DFT results

interstitial hydrogen near the interface between amorphous HfO2 and the underlying amorphous In3GaZn2O8, depth of 3.6 Å in amorphous In3GaZn2O8 from interface 2, 1 O neighbor(s) in charge state +1, 1 In neighbor(s) in charge state -1 / HSE06 hybrid DFT (remark: one site in one model; one charge is only metastable; this method missed its lab check) / +1/-1 CTL referenced to the VBM of amorphous In3GaZn2O8: 3.38 eV / EC − Et (+1/-1, a-In3GaZn2O8): -1.12 eV / +1/-1 CTL referenced to the VBM of amorphous HfO2: 3.49 eV / EC − Et (+1/-1, a-HfO2): 2.06 eV
CF3CHCHC(CF3)O_ads → CF3CCHC(CF3)O_ads + H_ads on aluminum-terminated theta-phase CuAl2(001) / harmonic transition-state theory on optB88-vdW//rev-vdW-DF2 (remark: the same calculation in rev-vdW-DF2 missed its lab check on barriers; the surface itself rearranges) / log10 of the reverse rate constant in s⁻¹ at 300 °C, per site at unit coverages: 5.9
the gas-phase reaction Zn(OtBu)2 + HF → ZnF(OtBu) + tBuOH / transition-state theory on ωB97M-V//PBE0-D3(BJ) (remark: not checked against measurements; the saddle lies below the separated products; the reactants first form a complex; the barrier from the reactants' complex may be much higher) / log10 of the effective first-order rate constant in s⁻¹ for 100 Pa of coreactant at 400 °C: 6.4
BaBi3 (space group Pm-3m) / DFT (PBEsol) (remark: without dispersion, so weakly bound layers or chains may lie too far apart; the lattice has imaginary phonons at 295 K in one or more functionals) / lattice parameter along the a axis: 5.062 Å